Simulation summary

Crystal & Symmetry & System & Functional & r2SCAN Boltzmann-transport lattice thermal conductivity κ$_{l}$ along the best-conducting direction at 500 K [W m-1 K-1] & Mean κ$_{lat}$ at 500 K with no phonon–isotope scattering (r2SCAN phonon BTE) [W m-1 K-1] & Four-phonon scattering fraction for heat-carrying modes at 500 K from the Boltzmann transport equation with r2SCAN [%] & Phonon mean free path at which the normalized cumulative κ$_{L}$ reaches 0.5 (BTE with r2SCAN, T = 500 K) [nm] & Lattice thermal conductivity along the a axis at 500 K from the Boltzmann transport equation with r2SCAN [W m-1 K-1] & κ$_{L}$ along b at 500 K (r2SCAN, phonon BTE) [W m-1 K-1] \\
\hline
3R-CuAlO$_{2}$ & - & temperature: 500 & r2SCAN & 35.59 & 31.77 & 12.7 & 28.5 & 29.52 & 29.52 \\
ordered Ga$_{0.75}$Al$_{0.25}$N & No. 186 & temperature: 500 & r2SCAN & 71.23 & 70.81 & 5.3 & 274.2 & 66.70 & 66.70 \\
zinc-blende BeSe & No. 216 & temperature: 500 & r2SCAN+rVV10 & 65.19 & 104.59 & 19.0 & 82.4 & 65.19 & 65.19 \\
LiBe$_{2}$AlS$_{4}$ & No. 7 & temperature: 500 & r2SCAN & 15.48 & 14.16 & 9.2 & 80.8 & 15.43 & 12.57 \\
ZnGa$_{2}$GeN$_{4}$ & No. 31 & temperature: 500 & r2SCAN & 48.98 & 49.71 & 6.7 & 280.6 & 46.47 & 46.87 \\